DFT results

At the DFT-LDA level, Ga₂Al₂SbAs₃ in Pmm2 (+1.5% biaxial strain in the (001) plane, other dimensions held) shows a strain energy per atom of 5.008 meV per atom and a direction-averaged in-plane stress σip (positive for tension) of 2.241 GPa.
At the DFT (PBEsol) level, Al₂GaN₃ in Imm2 (+2% biaxial strain in the (001) plane) shows a strain energy per atom of 6.678 meV per atom and a direction-averaged in-plane stress σip (positive for tension) of 4.921 GPa.
At the MACE-MPA-0 (machine-learned potential) level, Cs2Y2S3Te in P3m1 (-4.5% biaxial strain in the (0001) plane) shows a strain energy per atom of 32.23 meV per atom and a direction-averaged in-plane stress σip (positive for tension) of -3.837 GPa.
According to DFT-LDA, GeBiTe₂Se in C2 (+1% biaxial strain in the (001) plane) has a strain energy per atom of 1.250 meV per atom and a direction-averaged in-plane stress σip (positive for tension) of 0.677 GPa.